DFT results

With DFT (r2SCAN), we obtain for CsTa6Si6N15 (space group P-62m) a compression modulus of 124 GPa.
With rev-vdW-DF2, we obtain for triclinic GdSnI$_8$O$_{23}$Cl (space group P1, No. 1) a crystal density of 4.99 g/cc and a decomposition energy (negative if stable) of 40 meV/atom.
Calculations on cubic RbTcO$_3$ (space group Pm$\bar{3}$m, No. 221) with r2SCAN+rVV10 yield a modulus of rigidity (G) of 131 GPa and a Young's modulus (Y) of 322 GPa.
Calculations on tetragonal ordered Ba$_{0.2}$Sr$_{0.8}$O (space group I4/m, No. 87) with r2SCAN+rVV10 yield a modulus of rigidity (G) of 54 GPa and a Young's modulus (Y) of 136 GPa.
With DFT (r2SCAN), we obtain for orthorhombic MgNi$_2$H$_3$ (space group Cmce, No. 64) a heat of formation of -0.20 eV per atom.
Calculations on tetragonal Ac$_2$Al$_9$ (space group I4/mmm, No. 139) with DFT (r2SCAN) yield a modulus of rigidity (G) of 27 GPa and a Young's modulus (Y) of 73 GPa.
Calculations on hexagonal K$_2$TaNbTe$_4$ (space group P$\bar{6}$m2, No. 187) with r2SCAN+rVV10 yield a crystal density of 6.47 g/cc, a decomposition energy (negative if stable) of 70 meV/atom and a cohesion energy of 4.10 eV per atom.
Calculations on triclinic Ba$_7$Sr$_6$Hg(O$_2$)$_{14}$ (21$\bar{2}$) (space group P$\bar{1}$, No. 2) with DFT (r2SCAN) yield a surface energy γ of 0.48 J m-2.